First-principles data

crystal	space group	system	functional	remark	formation energy [eV/atom]	experimental value
TiNb2Al8	C2/m, monoclinic	-	r²SCAN+rVV10	doubtful: it includes the strain energy of another functional's geometry	-0.38	-
AuCo2NiSn4	P2/m	-	DFT-PBEsol	-	-0.18	-
GaAl3PAs3	Cm, monoclinic	-	PBE+D3(BJ)	doubtful: it includes the strain energy of another functional's geometry	-0.41	-
Ga2AlSb2As	Cm, monoclinic	-	DFT-PBEsol	-	-0.17	-
CaMg9FeCo	P-6m2, hexagonal	-	MACE-MPA-0 (machine-learned potential)	-	0.11	-
HfGeSi2O8	I-4m2, tetragonal	-	DFT-r2SCAN	-	-2.68	-
Hg6Si2O7	C2/m, monoclinic	atomically thin sheet, 1-layer	PBE+D3(BJ)	-	-1.02	-
Hg2MgZn5S4Te4	P1, triclinic	-	MACE-MPA-0+D3(BJ) (machine-learned potential)	-	-0.50	-
Al6AsNSb4	P3m1, trigonal	-	PET-OMAD-S (machine-learned potential)	-	-0.08	-
TiCrO4	Pmn21	-	WC	doubtful: it includes the strain energy of another functional's geometry	-2.58	-
CoPdNi	I4mm, tetragonal	-	MACE-MPA-0 (machine-learned potential)	-	0.03	-
La2AlPt3	R-3m, rhombohedral	-	DFT-PBEsol	-	-1.04	-
Co8AsP3	Pm	-	DFT-PBEsol	doubtful	-0.52	-
CdI2-type tin(IV) selenide	-	atomically thin sheet, 1-layer	MACE-MPA-0+D3(BJ) (machine-learned potential)	-	-0.31	-
NiAl	R-3m	-	RPBE	doubtful: it includes the strain energy of another functional's geometry	-0.38	NiAl (B2, Pm-3m): formation enthalpy -120 kJ/mol
In5GaAl4P4As6	Pm, monoclinic	-	DFT-PBEsol	-	-0.30	-
Sc2Ge2Se5	P-3m1	sheet, 1 layer	MACE-MPA-0 (machine-learned potential)	doubtful: it includes the strain energy of another functional's geometry	-0.99	-
TaV5N6	P-62m, hexagonal	-	PET-OMAD-S (machine-learned potential)	-	-1.29	-
KRbLa2Sn4O12	I4/mmm, tetragonal	-	SevenNet-0 (machine-learned potential)	-	-2.12	-
InAlO3	P63/mmc, hexagonal	-	MACE-MPA-0 (machine-learned potential)	-	-2.43	-
molybdenum sulfoselenide	C2/m, monoclinic	-	r²SCAN+D3(BJ)	-	-0.90	-
Al3GaP4	P-43m, cubic	-	DFT-PBE	-	-0.58	-
RbLi2Au3	P-3m1, trigonal	-	PET-MAD-S 1.6 (machine-learned potential)	-	-0.38	-
TaMoCN	P-6m2, hexagonal	-	DFT-r2SCAN	-	-0.55	-
DyMn2Si2	I4/mmm	-	DFT-PBEsol	-	-0.65	-
Ba3SrCl8	Pm-3m, cubic	-	DFT-PBEsol	-	-2.62	-
Li2AgAu5	C222	-	MACE-MPA-0 (machine-learned potential)	-	-0.34	-
MnFe3	P-6m2, hexagonal	-	PET-OMat-S (machine-learned potential)	-	0.04	-
Si2SeS3	Cm, monoclinic	-	PBE+D3(BJ)	-	-0.65	-
NbMoC2	P-3m1	-	PET-MAD-S 1.6 (machine-learned potential)	-	-0.13	-
CoRuCu2Al8	I4/mmm, tetragonal	-	DFT-PBE	doubtful: it includes the strain energy of another functional's geometry	-0.23	-
Ta2NbC3	P-3m1, trigonal	-	revPBE	doubtful: it includes the strain energy of another functional's geometry	-0.66	-